Task: estimate the transition-state theory on r2SCAN+rVV10 (no better than guessing on published processes) result for the initial uptake of (2,4-dimethylpentadienyl)(ethylcyclopentadienyl)ruthenium after the inhibitor (dimethylamino)trimethylsilane (100 Pa; a layer with a one-molecule gap in each cell wherever it stays, which leaves SiOCH with none) on clean Cu(111) vs. methylated amorphous SiO2 as a proxy for SiOCH, with Si-CH3 and OH densities of 2.8 and 1.4 nm⁻² (partial pressure of the precursor: 10 Pa) (remark: this method missed its lab check on sticking probabilities; first steps on ideal surfaces, not a film's selectivity; one patch of a glass that a learned potential made; the slab may have a lower form; this approach missed its lab check on selectivity; uptake on Cu(111) may be too high; uptake on SiOCH may be too low).
Answer: base-10 logarithm of the uptake rate on Cu(111) relative to SiOCH at 250 °C 7.9 and base-10 logarithm of the uptake rate on Cu(111) relative to SiOCH at 350 °C 6.2